Within DFT (PBE), monoclinic Zr$_{2}$PtNiSi$_{4}$ (Pm) is found to have a unit cell dimension a of 5.306 Å, a b of 3.976 Å, a unit-cell edge length c of 5.790 Å, a calculated density of 7.458 g/cm3, a mean distance to the closest neighbouring atom of 2.526 Å and a cell angle beta (conventional cell) of 90.90 degrees.
cubic InBSeF$_{4}$ (F-43m) was studied in DFT (PBE), where its unit cell dimension a equals 7.405 Å, its calculated density equals 4.589 g/cm3 and its mean distance to the closest neighbouring atom equals 1.885 Å.